HSE06 gives tetragonal In3Hg2Li3Se8 (space group P-4, #81) an elastic constant C44 of 23.09 GPa, a Poisson's ratio (Hill average) of 0.317, a longitudinal speed of sound in a polycrystal of 3.280 km/s, a transverse speed of sound in a polycrystal of 1.698 km/s and an elastic Debye temperature of 188.4 K.

EAM (force field) gives rhombohedral Al3Cu4 (space group R3m, #160) an elastic constant C44 of 53.65 GPa, a Poisson's ratio (Hill average) of 0.333, a longitudinal speed of sound in a polycrystal of 6.099 km/s, a transverse speed of sound in a polycrystal of 3.052 km/s and an elastic Debye temperature of 432.8 K.

SevenNet-l3i5 (machine-learned potential) predicts that tetragonal NiRuTi2Sb2 (space group I-42d, #122) has an elastic constant C44 of 41.84 GPa, a Poisson's ratio (Hill average) of 0.355, a longitudinal speed of sound in a polycrystal of 4.959 km/s, a transverse speed of sound in a polycrystal of 2.353 km/s and an elastic Debye temperature of 298.6 K.

PET-OMat-S (machine-learned potential) gives trigonal Hf2WS6 (space group P-31m, #162) an elastic constant C44 of 79.29 GPa, a highest zone-centre vibration of the computed cell of 406.3 cm⁻¹, a Poisson's ratio (Hill average) of 0.268, a longitudinal speed of sound in a polycrystal of 5.209 km/s, a transverse speed of sound in a polycrystal of 2.932 km/s and an elastic Debye temperature of 355.0 K.

MACE-MPA-0 (machine-learned potential) predicts that Ti3Nb3Pt2 (space group R32) has an elastic constant C44 of 74.25 GPa, a highest zone-centre vibration of the computed cell of 269.3 cm⁻¹, a Poisson's ratio (Hill average) of 0.340, a longitudinal speed of sound in a polycrystal of 5.479 km/s, a transverse speed of sound in a polycrystal of 2.698 km/s and an elastic Debye temperature of 352.9 K.

MACE-MPA-0 (machine-learned potential) predicts that rhombohedral Ag4GeSb3Te8 (space group R-3m, #166) has an elastic constant C44 of 17.34 GPa and a Poisson's ratio (Hill average) of 0.334.

PET-OMat-S (machine-learned potential) gives tetragonal Ir3Fe13 (space group P4/mmm, #123) an elastic constant C44 of 114.2 GPa, a Poisson's ratio (Hill average) of 0.273, a longitudinal speed of sound in a polycrystal of 5.071 km/s, a transverse speed of sound in a polycrystal of 2.833 km/s and an elastic Debye temperature of 404.7 K.

EAM (force field) predicts that Co4Ni (space group I4/m) has an elastic constant C44 of 104.3 GPa, a Poisson's ratio (Hill average) of 0.336, a longitudinal speed of sound in a polycrystal of 5.482 km/s, a transverse speed of sound in a polycrystal of 2.727 km/s and an elastic Debye temperature of 408.2 K.

MACE-MPA-0+D3(BJ) (machine-learned potential) predicts that tetragonal OsK2RbO4 (space group I-4m2, #119) has an elastic constant C44 of 15.08 GPa, a Poisson's ratio (Hill average) of 0.302, a longitudinal speed of sound in a polycrystal of 3.812 km/s, a transverse speed of sound in a polycrystal of 2.031 km/s and an elastic Debye temperature of 257.2 K.

SevenNet-0+D3(BJ) (machine-learned potential) gives rhombohedral Ag3K3As2 (space group R-3m, #166) an elastic constant C44 of 9.36 GPa, a Poisson's ratio (Hill average) of 0.303, a longitudinal speed of sound in a polycrystal of 2.897 km/s, a transverse speed of sound in a polycrystal of 1.540 km/s and an elastic Debye temperature of 171.3 K.

PET-MAD-S 1.6 (machine-learned potential) gives tetragonal RbCl2F (space group P4/mmm, #123) an elastic constant C44 of 0.83 GPa and a Poisson's ratio (Hill average) of 0.364.

PET-OMAD-S (machine-learned potential) gives tetragonal Zn5Zr4Ca (space group P4/mmm, #123) an elastic constant C44 of 55.28 GPa, a Poisson's ratio (Hill average) of 0.334, a longitudinal speed of sound in a polycrystal of 4.506 km/s, a transverse speed of sound in a polycrystal of 2.248 km/s and an elastic Debye temperature of 282.9 K.

PET-OMat-S (machine-learned potential) predicts that tetragonal ZnAg2SiTe4 (space group I-4, #82) has an elastic constant C44 of 21.88 GPa and a Poisson's ratio (Hill average) of 0.330.

PET-OMat-S (machine-learned potential) predicts that hexagonal AgMg3Ca2 (space group P6_3/mmc, #194) has an elastic constant C44 of 19.60 GPa, a Poisson's ratio (Hill average) of 0.261, a longitudinal speed of sound in a polycrystal of 4.619 km/s, a transverse speed of sound in a polycrystal of 2.628 km/s and an elastic Debye temperature of 293.1 K.

PET-MAD-S 1.6 (machine-learned potential) gives InAlPSb (space group P3m1) an elastic constant C44 of 22.74 GPa, a Poisson's ratio (Hill average) of 0.288, a Vickers hardness (empirical estimate) of 4.230 GPa, a longitudinal speed of sound in a polycrystal of 4.597 km/s, a transverse speed of sound in a polycrystal of 2.509 km/s and an elastic Debye temperature of 276.1 K.

PET-OMat-S (machine-learned potential) gives tetragonal ZnCu2Cl4 (space group I-42m, #121) an elastic constant C44 of 14.60 GPa, a Poisson's ratio (Hill average) of 0.309, a longitudinal speed of sound in a polycrystal of 3.179 km/s, a transverse speed of sound in a polycrystal of 1.671 km/s and an elastic Debye temperature of 196.7 K.